DFT-PBEsol predicts that BaZrSiO5 (C2/c) has a crystal density of 4.912 g/cm^3, a mean distance to the closest neighbouring atom of 1.845 Å, a lattice parameter a of 7.025 Å, a b-axis length of 9.386 Å, a c-axis length of 7.547 Å and a β (conventional cell) of 113.8 °.